Calculated properties

CdZnS2 in P3m1 by PET-MAD-S 1.6 (machine-learned potential) -> ΔE (vs. R3m phase) -0.03 meV per atom
ordered Zr0.5Ti0.5O2 in I-4m2 by PBEsol+U -> atomic volume 13.0 Å³/atom